Simulation summary

With r²SCAN+rVV10, we obtain for MgZnO2 (Pna21) a shear modulus of 45 GPa and a Young's modulus of 121 GPa.